DFT results

A neutral missing sulfur atom (site 1 of 3) in PdTa2S6 (space group C2/m, #12) (27-atom cell, from the pure elements) was studied in GGA-PBE (remark: doubtful: it includes the strain energy of another functional's geometry), where its formation energy equals 1.56 eV. Within GGA-PBE, a neutral missing scandium atom in Al2InScN4 (space group P2/m, #10) (32-atom cell, from the pure elements) (remark: doubtful: it includes the strain energy of another functional's geometry) is found to have a formation energy of 7.90 eV. A neutral Cu interstitial in InAs (space group Imm2) (under +2.25% of biaxial strain in the (110) plane, 32-atom cell, As-rich) was studied in GGA-PBE (remark: doubtful), where its formation energy equals 1.04 eV. A neutral missing lithium atom (site 1 of 2) in NbTaLi2O6 (space group R3, #146) (40-atom cell, from the pure elements) was studied in GGA-PBE (remark: doubtful: it includes the strain energy of another functional's geometry), where its formation energy equals 5.09 eV. Within r²SCAN, neutral hydrogen in an interstitial position in CoTe2 (cobalt ditelluride) (space group Pnnm, #58) (24-atom cell, Te-rich) is found to have a formation energy of 1.11 eV. A neutral missing niobium atom in NbHfCN (space group R3m, #160) (28-atom cell, from the pure elements) was studied in PET-MAD-S 1.6 (machine-learned potential), where its formation energy equals 3.26 eV. A neutral titanium-on-hafnium antisite defect (site 1 of 4) in TiHf4S2Se8 (space group P3m1, #156) (45-atom cell, from the pure elements) was studied in PET-OMAD-S (machine-learned potential) (remark: doubtful: it includes the strain energy of another functional's geometry), where its formation energy equals 0.71 eV. Within GGA-PBE, a neutral Al-on-Ga antisite (site 1 of 2) in ScGa2AlN4 (space group P3m1) (32-atom cell, from the pure elements) is found to have a formation energy of -1.77 eV.